Computed values

## Na2O [#224], keeping the Ag2O lattice
DFT (PBEsol) results
elastic constant C11: 47.78 GPa
elastic constant C12: 68.05 GPa
elastic constant C44: 7.84 GPa